With r2SCAN, we obtain for Ag1 As2 Ga3 Te2 (#115) a shear modulus (Hill average) of 26.70 GPa, a Young's modulus (Hill average) of 69.39 GPa, an elastic constant C11 of 104.7 GPa, an elastic constant C12 of 23.41 GPa and an elastic constant C13 of 43.81 GPa.